{"compound": "KAlTe2", "space_group": "P212121", "method": "HSEsol", "net moment [μB per atom]": 0.00}